Simulation summary

## SrNbO3 (I4/mcm), neutral O interstitial, 30-atom cell, from the pure elements
optB88-vdW results
remark: doubtful: it includes the strain energy of another functional's geometry
formation energy E_f: -2.72 eV

## MgPt6Al (P4/mmm), neutral Pt-on-Al antisite, 32-atom cell, from the pure elements
GGA-PBEsol results
formation energy E_f: 3.26 eV